bilayer HfNI by r2SCAN+rVV10 → work of separation 0.298 J/m², shear stiffness 10.0 GPa/nm, gap between the layers' outermost nuclei 3.582 Å
I4₁/a SrAu₂O₄ (100) on a Fd-3m ZnGa₂O₄ (111) substrate by r2SCAN+rVV10 → work of separation 2.01 J/m², shortest distance across 1.83 Å, interface dipole 1.09 eV
I4/mcm W₂B (211) on a P2₁/c NdS₂ (100) substrate by r2SCAN+rVV10 (remark: this method failed a lab check: work of separation) → work of separation 1.97 J/m²
Cmc2₁ MoP₂ (010) on a C2/m Nb₂Se (100) substrate by r2SCAN+rVV10 → work of separation 1.38 J/m², shortest distance across 2.41 Å, contact potential 0.90 eV
Pm-3n Nb₃Au (100) on a Pm-3n W (100) substrate by r2SCAN+rVV10 → work of separation 6.65 J/m², shortest distance across 2.54 Å, contact potential -1.43 eV
Al (001) on a CoSi₂ (110) substrate by r2SCAN+rVV10 (remark: this method failed its lab check) → work of separation 2.85 J/m², work of adhesion (at most twice the metal's surface energy) 2.39 J/m², contact angle 0 degrees
I4/mmm MoSi₂ (001) on a R3m MoS₂ (0001) substrate by r2SCAN+rVV10 (remark: this method failed a lab check: work of separation) → work of separation 0.55 J/m²
F-43m ZnS (110) on a R3m GeTe (11-20) substrate by r2SCAN+rVV10 → work of separation 0.26 J/m², shortest distance across 2.70 Å, interface dipole 0.30 eV
Pa-3 PdAs₂ (110) on a C2/c MgGeO₃ (010) substrate by r2SCAN+rVV10 (remark: this method failed a lab check: work of separation) → work of separation 0.49 J/m²
P4₂/ncm AuI (001) on an Imma SiB₃ (100) substrate by r2SCAN+rVV10 → work of separation 1.94 J/m², shortest distance across 2.16 Å, interface dipole 0.25 eV
I4/mcm CoSn₂ (110) on a Cmce P (010) substrate by r2SCAN+rVV10 (remark: this method failed a lab check: work of separation) → work of separation 0.62 J/m²
R-3m As(0001) on P63/m Si3N4(0001) by r2SCAN+rVV10 (remark: this method failed a lab check: work of separation) → work of separation 0.93 J/m²